First-principles data

Calculations on LaYTaNbO8 (C2) with DFT (PBEsol) yield a hole mass (harmonic mean over directions) of 1.957 m_e and an energy of mixing from LaYNb2O8 and LaYTa2O8 in the C2 structure of 0.007 meV/atom. With DFT (PBEsol), we obtain for Ca3MgSe4 (Pm-3m) a hole mass (harmonic mean over directions) of 0.325 m_e, a shear modulus (Hill average) of 35.54 GPa, a Young's modulus (Hill average) of 87.52 GPa, a highest zone-centre vibration of the computed cell of 218.3 cm⁻¹, an energy of mixing from MgSe and CaSe in the Fm-3m structure of 39.28 meV/atom and a Poisson's ratio (Hill average) of 0.231. With mBJ, we obtain for CdMgZnO3 (P1) a hole mass (harmonic mean over directions) of 1.673 m_e. With GLLB-SC, we obtain for ordered SnSe1.75S0.25 (R3m) (remark: doubtful) a hole mass (harmonic mean over directions) of 0.740 m_e. Calculations on a 2D sheet of 3R-molybdenum disulphide (R3m) (4 ML) with DFT (LDA) yield a hole mass (harmonic mean over directions) of 0.684 m_e. Calculations on 1T-HfSe2 (P-3m1) with rev-vdW-DF2 (remark: doubtful: the gap is so narrow that the bands may be inverted) yield a hole mass (harmonic mean over directions) of 0.359 m_e. Calculations on Ba4Zr2SnPbO12 (I4/mmm) with DFT (PBE) (remark: doubtful) yield a hole mass (harmonic mean over directions) of 1.266 m_e. With optB88-vdW, we obtain for Cd3F2BrCl3 (Fmm2) (remark: doubtful) a hole mass (harmonic mean over directions) of 1.901 m_e. With revPBE, we obtain for Na2Li2SeS3 (P3m1) a hole mass (harmonic mean over directions) of 1.550 m_e. Calculations on ordered Zn0.75Cd0.25SeO3 (P-1) with PBE+D3 yield a hole mass (harmonic mean over directions) of 2.622 m_e. Calculations on ordered W0.5Mo0.5Te2 (Cm) with GLLB-SC yield a hole mass (harmonic mean over directions) of 1.482 m_e. Calculations on KRbHfCl6 (F-43m) with DFT (PBE) (remark: doubtful) yield a hole mass (harmonic mean over directions) of 1.820 m_e. Calculations on ordered In0.5Ga0.5AlO3 (Cm) with DFT (LDA) yield a hole mass (harmonic mean over directions) of 2.612 m_e. Calculations on NaLiI6O16 (P-4) with vdW-DF (remark: doubtful) yield a hole mass (harmonic mean over directions) of 5.927 m_e. Calculations on KRb2Au3Sb2 (R-3m) with DFT (PBEsol) yield a hole mass (harmonic mean over directions) of 0.458 m_e, a shear modulus (Hill average) of 7.32 GPa, a Young's modulus (Hill average) of 19.60 GPa, an elastic constant C11 of 32.04 GPa, an elastic constant C12 of 10.82 GPa and an elastic constant C13 of 13.74 GPa. Calculations on GaBAl6N8 (Cm) with DFT (PBE) (remark: doubtful) yield a hole mass (harmonic mean over directions) of 0.898 m_e.